Simulation summary

| compound | system | method | remark | molecular adsorption energy (negative if bound) [eV] |
|---|---|---|---|---|
| amorphous SiO2 with 4.1 OH per nm² | tris(acetylacetonato)ruthenium adsorbed on a full inhibitor layer of acetic acid (bound by AcOH + OH* → C2H3O2* + H2O; 3.4 per nm²), 1.45 nm² cell | HSE06-D3(BJ)//r2SCAN+rVV10 | not checked against measurements; crowded by its periodic images; one patch of a glass that a learned potential made; the slab has a lower form | -1.26 |